amorphous form of InGaZnO₄, O atom (bonded to 3 In and 1 Zn; 3.39 Å from the defect) at interstitial H (charge -1; as H on metal; nearest metals Zn at 1.7 Å, In at 1.8 Å, Ga at 2.9 Å, Zn at 3.0 Å and In at 3.2 Å); r2SCAN (remark: such values missed their lab check; a learned potential made the glass; usually not the lowest form at this charge; includes a lasting rearrangement of the glass; the sign means little, as η is near 1); ¹⁷O C_Q: -1.75 MHz; EFG asymmetry parameter η: 0.95